{"compound": "monoclinic Y3Ni4Zn7", "space_group": "C2/m", "method": "r2SCAN", "ε_2^inter(0.5 eV)": 91, "ε_2^inter(0.75 eV)": 60, "ε_2^inter(1 eV)": 44, "ε_2^inter(1.25 eV)": 33, "ε_2^inter(1.5 eV)": 27, "ε_2^inter(2 eV)": 18}
{"compound": "hexagonal Sc2ZrAl6", "space_group": "P6/mmm", "method": "r2SCAN", "ε_2^inter(3 eV)": 23, "ε_2^inter(5 eV)": 11}
{"compound": "tetragonal Fe2Al", "space_group": "I4_1/amd", "method": "r2SCAN", "ε_2^inter(3 eV)": 12, "ε_2^inter(5 eV)": 7.1}
{"compound": "Ba3ZnIn", "space_group": "Cmcm", "method": "r2SCAN+rVV10", "ε_2^inter(0.5 eV)": 54, "ε_2^inter(0.75 eV)": 40, "ε_2^inter(1 eV)": 32, "ε_2^inter(1.25 eV)": 21, "ε_2^inter(1.5 eV)": 16, "ε_2^inter(2 eV)": 12}
{"compound": "monoclinic Zr3CSe3", "space_group": "P2_1/m", "method": "r2SCAN", "ε_2^inter(0.5 eV)": 8.7, "ε_2^inter(0.75 eV)": 5.1, "ε_2^inter(1 eV)": 9.6, "ε_2^inter(1.25 eV)": 13, "ε_2^inter(1.5 eV)": 15, "ε_2^inter(2 eV)": 8.9}
{"compound": "orthorhombic Mg2Pt3Cu", "space_group": "Cmmm", "method": "r2SCAN", "ε_2^inter(0.5 eV)": 42, "ε_2^inter(0.75 eV)": 34, "ε_2^inter(1 eV)": 29, "ε_2^inter(1.25 eV)": 21, "ε_2^inter(1.5 eV)": 17, "ε_2^inter(2 eV)": 16}
{"compound": "tetragonal LaCuAl3", "space_group": "I4mm", "method": "r2SCAN", "ε_2^inter(3 eV)": 17, "ε_2^inter(5 eV)": 9.4}
{"compound": "rhombohedral Bi10Se3", "space_group": "R-3m", "method": "r2SCAN+rVV10", "ε_2^inter(3 eV)": 17, "ε_2^inter(5 eV)": 3.9}